Computed values

formula, system, theory, remark, result
tetragonal (P42/nmc) ZrO2 co-doped with 12.5 at.% Gd and 12.5 at.% Ta (cation basis), "stress-free, one quasi-random Zr24Gd4Ta4O64 cell", r2SCAN+rVV10, this method missed its lab check, "εr^S (static, mean) 36.4; minimum principal static dielectric constant (clamped, constant strain) 24.1; median principal value of the static relative permittivity tensor, constant strain 42.2; ε_max^S (static, largest principal value) 43.0"
Ce-alloyed polar Pca2₁ ZrO2 with Ce on 12.5% of cation sites, "(111) film at -2% biaxial strain, one quasi-random Zr28Ce4O64 cell", DFT (LDA), not checked against measurements, "εr^S (static, mean) 29.5; clamped out-of-plane dielectric constant of the film (static) 28.7; tr(ε∞)/3 5.80; ε11^S (static, a = long axis) 22.6; clamped static relative permittivity along b 28.3; εcc(0) at fixed strain, c being the polar axis 37.4"
"strontium-doped HfO2, monoclinic P21/c polymorph, 3.12% cation-site substitution, 1.56% of O sites vacant as compensation", "clamped to the polar phase's (001) plane at 0% biaxial strain, in its own lowest orientation, one quasi-random Hf31SrO63 cell", r2SCAN+rVV10, not checked against measurements, "εr^S (static, mean) 17.4; clamped static out-of-plane κ for the long axis along the film normal and the 2-fold axis in the film plane 14.9; tr(ε∞)/3 4.56; minimum principal static dielectric constant (clamped, constant strain) 14.5; median principal value of the static relative permittivity tensor, constant strain 18.7; ε_max^S (static, largest principal value) 19.1"
perovskite cell of 8 SrTiO3 units with 3 of its titanium atoms replaced by tin, "one quasi-random cell, stress-free, space group P1, pseudocubic axes a ≤ b ≤ c, single domain at 0 K and fixed strain", DFT (LDA), "the same calculation in r2SCAN+rVV10 missed its lab check; a very soft mode makes the permittivity uncertain along one axis; functionals disagree over twofold along one direction; functionals disagree on how polar it is; the cell is polar, so this may be a frozen ferroelectric's response; omits the quantum motion that keeps real SrTiO3 non-polar", mean static dielectric constant ε0 180; a-axis static dielectric constant 208; static permittivity εb 245; static dielectric constant along c 88.1
polar Pca2₁ HfO2 with cation-site fractions of 3.12% La and 3.12% Ta, "stress-free, one quasi-random Hf30LaTaO64 cell", r2SCAN+rVV10, -, "εr^S (static, mean) 21.9; ε11^S (static, a = long axis) 19.4; clamped static relative permittivity along b 23.9; εcc(0) at fixed strain, c being the polar axis 22.3"
Ruddlesden-Popper Sr4Ti3O10 with 1 Sn for Ti in 2 formula units, "stress-free, space group C2/m, the ideal Ruddlesden-Popper cell's axes a ≤ b, single domain at 0 K and fixed strain", r2SCAN+rVV10 with PBEsol's Born charges and ε∞, this method missed its lab check, mean static dielectric constant ε0 91.6; a-axis static dielectric constant 118; static permittivity εb 118; static dielectric constant along c 39.3
charge-compensated Ca-doped tetragonal HfO2 (P42/nmc) with Ca on 3.12% of cation sites and vacancies on 1.56% of O sites, "clamped to the polar phase's (001) plane at -1% biaxial strain, in its own lowest orientation, one quasi-random Hf31CaO63 cell", DFT (PBEsol), the same calculation in r2SCAN+rVV10 missed its lab check; linear only in small fields; functionals disagree widely, "εr^S (static, mean) 71.9; out-of-plane static permittivity at fixed strain, fourfold axis in plane 107.1; minimum principal static dielectric constant (clamped, constant strain) 19.7; median principal value of the static relative permittivity tensor, constant strain 88.6; ε_max^S (static, largest principal value) 107.4"
rutile TiO2 with 2 Ta for Ti and 2 N for O in 8 formula units, "lowest arrangement found, stress-free, space group P1, the ideal rutile cell's axes a ≤ b, single domain at 0 K and fixed strain", DFT (LDA), the same calculation in r2SCAN+rVV10 missed its lab check; undoped rutile TiO2 comes out much too soft, mean static dielectric constant ε0 137; a-axis static dielectric constant 135; static permittivity εb 140; static dielectric constant along c 136
monoclinic (P21/c) ZrO2 with Gd on 3.12% and Sc on 3.12% of cation sites and compensating vacancies on 1.56% of O sites, "stress-free, one quasi-random Zr30GdScO63 cell", hybrid DFT (HSE06), -, "εr^S (static, mean) 19.2; minimum principal static dielectric constant (clamped, constant strain) 16.3; median principal value of the static relative permittivity tensor, constant strain 19.9; ε_max^S (static, largest principal value) 21.3"
polar Pca2₁ ZrO2 with cation-site fractions of 6.25% La and 6.25% Ta, "(001) film at 0% biaxial strain, one quasi-random Zr28La2Ta2O64 cell", DFT (LDA), not checked against measurements, "εr^S (static, mean) 26.5; clamped out-of-plane dielectric constant of the film (static) 28.0; tr(ε∞)/3 5.52; ε11^S (static, a = long axis) 22.5; clamped static relative permittivity along b 28.9; εcc(0) at fixed strain, c being the polar axis 28.0"
"Ga–Sc co-doped polar o-phase ZrO2 (Pca2_1) with Ga on 6.25% and Sc on 6.25% of cation sites, compensated by vacancies on 3.12% of O sites", "stress-free, one quasi-random Zr28Ga2Sc2O62 cell", hybrid DFT (HSE06), the polar phase is strongly distorted; linear only in small fields, "εr^S (static, mean) 30.8; ε11^S (static, a = long axis) 20.3; clamped static relative permittivity along b 30.0; εcc(0) at fixed strain, c being the polar axis 42.2"
monoclinic (P21/c) ZrO2, "clamped to the polar phase's (001) plane at +1% biaxial strain, in its own lowest orientation", DFT (LDA), not checked against measurements, "εr^S (static, mean) 20.1; clamped static out-of-plane κ for the long axis along the film normal and the 2-fold axis in the film plane 16.4; tr(ε∞)/3 5.33; minimum principal static dielectric constant (clamped, constant strain) 16.2; median principal value of the static relative permittivity tensor, constant strain 21.4; ε_max^S (static, largest principal value) 22.8"